DFT results

| Crystal | Symmetry | Method | Reflectance at 450 nm [%] | Reflectance at 550 nm [%] | Reflectance at 633 nm [%] | Reflectance at 650 nm [%] |
|---|---|---|---|---|---|---|
| LaSnSi | Cmcm, orthorhombic | r2SCAN meta-GGA | 47 | 51 | 56 | 57 |
| Sr$_{2}$MgAu$_{2}$ | Immm, orthorhombic | r2SCAN meta-GGA | 59 | 59 | 70 | 71 |
| La$_{2}$Mg$_{2}$Ru | I4/mmm, tetragonal | r2SCAN meta-GGA | 58 | 61 | 61 | 62 |
| YPtCuIn | F$\bar{4}$3m, cubic | r2SCAN meta-GGA | 27 | 58 | 67 | 70 |
| tetragonal LaNiRhB2C | I-4m2, no. 119 | r2SCAN meta-GGA | 52 | 49 | 48 | 49 |
| CrMnGaC | P6$_{3}$mc, hexagonal | r2SCAN meta-GGA | 49 | 48 | 55 | 54 |
| HfGe | P6$_{3}$/mmc, hexagonal | r2SCAN meta-GGA | 44 | 47 | 48 | 48 |
| Mg$_{4}$Pd$_{2}$PtAu | R$\bar{3}$m, rhombohedral | r2SCAN meta-GGA | 62 | 62 | 75 | 77 |
| RhPd2Ga8 | C2/m | r2SCAN meta-GGA | 57 | 61 | 63 | 64 |
| TiNi$_{2}$Cu | Pmmn, orthorhombic | r2SCAN meta-GGA | 55 | 58 | 59 | 58 |
| InTa2S4 | Imm2 | r2SCAN meta-GGA | 32 | 31 | 29 | 29 |
| Ti3GaC | P4/mbm | r2SCAN meta-GGA | 54 | 51 | 49 | 49 |
| Sc5Ni2PtIn2 | P4/mbm | r2SCAN meta-GGA | 51 | 49 | 51 | 52 |
| Sc4NiAu2Zn | R-3m | r2SCAN meta-GGA | 39 | 39 | 41 | 42 |
| V$_{4}$AlC$_{2}$ | Cmcm, orthorhombic | r2SCAN meta-GGA | 52 | 52 | 51 | 51 |
| BaSrPd$_{4}$In$_{2}$ | P$\bar{6}$m2, hexagonal | r2SCAN meta-GGA | 41 | 50 | 54 | 54 |